ordered Ga₀.₅Al₁.₅O₃ (R3), Zn_{Al} (site 1 of 3), 1 in 12
functional: DFT (LDA)
total spin moment m_s of the cell: 1 Bohr magnetons
maximum local spin moment: 0.121 Bohr magnetons

WTe₂, Sb_{Te} in a sheet, under +1% of biaxial strain in its plane, 7.14% Sb
functional: DFT-PBEsol
remark: doubtful: the moment doesn't fit the electron count, so bands are partly filled on this k-mesh
total spin moment m_s of the cell: 0.537 Bohr magnetons
maximum local spin moment: 0.042 Bohr magnetons

YScSi₂O₇ (C2), Al_{Si}, 1 in 6
functional: DFT-PBEsol
total spin moment m_s of the cell: 1 Bohr magnetons
maximum local spin moment: 0.337 Bohr magnetons

ScCu₂GaO₄ (P3̄m1), Zn_{Ga}, 1 in 4
functional: r²SCAN+D3(BJ)
total spin moment m_s of the cell: 1 Bohr magnetons
maximum local spin moment: 0.118 Bohr magnetons

SnSi5C6 (P3m1), neutral Sn vacancy, 48-atom cell
functional: r²SCANh
remark: doubtful: the moment doesn't fit the electron count, so bands are partly filled on this k-mesh
total spin moment m_s of the cell: 1.5 Bohr magnetons
maximum local spin moment: 0.385 Bohr magnetons

ordered Mg₀.₅Zn₀.₅O (P3m1), neutral V_{Mg}, 36-atom cell
functional: DFT (r2SCAN)
total spin moment m_s of the cell: 2 Bohr magnetons
maximum local spin moment: 0.287 Bohr magnetons

ordered Mg₀.₂₅Zn₀.₇₅S (Pmm2), P_{S} (next to 2 Mg and 2 Zn), under +3% of biaxial strain in the (001) plane, 25% P
functional: DFT (r2SCAN)
remark: doubtful
total spin moment m_s of the cell: 0.209 Bohr magnetons
maximum local spin moment: 0.073 Bohr magnetons

MgAgAs-type TiPtGe, neutral Tiᵢ, 48-atom cell
functional: DFT (r2SCAN)
remark: doubtful: the moment doesn't fit the electron count, so bands are partly filled on this k-mesh
total spin moment m_s of the cell: 2.286 Bohr magnetons
maximum local spin moment: 1.077 Bohr magnetons